formula; system; theory; remark; result
Si(111) with one H bonded to every outermost Si atom; etch step (*Si)SiH3 + HCl(g) → *SiH + SiH3Cl(g) (HCl breaking the last Si-Si back bond), 1.15 nm² surface cell; HSE06-D3(BJ)//r²SCAN+rVV10; not checked against measurements; "binding energy of the reactant on the surface before reaction (negative if bound) -0.18 eV; reaction energy from the separated reactants to the separated products -0.42 eV; ΔE from separated reactants to adsorbed products, prior to desorption -0.68 eV; ΔE_des of the gaseous product 0.26 eV"
(101)-oriented α-cristobalite SiO2 with 4.9 single surface silanol groups per square nanometer; "etch step (*O)2TiF2 + HF(g) → (*O)TiF3 + *OH (HF breaking the Ti-O back bond; once the site has reacted with 1 HF; Ti in place of the reacting Si atom; the site also has a dative bond to *OH), 1.63 nm² surface cell"; RPBE//r²SCAN+rVV10; not checked against measurements; "initial-state adsorption energy Ead (negative for binding) -0.39 eV; E_rxn (product minus isolated reactants) -0.12 eV"